crystalline TaN on a-Al$_{2}$O$_{3}$, interfacial oxygen 7 nm⁻²; r²SCAN (remark: a learned potential made the glass); work function of the parted electrode: 6.342 eV